{"compound": "gas-phase reaction OsCp2 + HF → OsCpF + CpH", "method": "r2SCAN-D4//PBE0-D3(BJ)", "remark": "not checked against measurements", "298 K reaction enthalpy [kJ mol⁻¹]": 226.3}
{"compound": "Y-doped wurtzite AlN with Y on 33.3% of cation sites", "system": "(0001) film at -1% biaxial strain, one quasi-random Al32Y16N48 cell, single domain", "method": "r2SCAN", "remark": "not checked against measurements", "elastic stiffness C11 [GPa]": 260, "elastic stiffness C12 [GPa]": 135, "elastic stiffness C13 [GPa]": 124, "elastic stiffness C33 [GPa]": 240, "elastic stiffness C44 [GPa]": 69}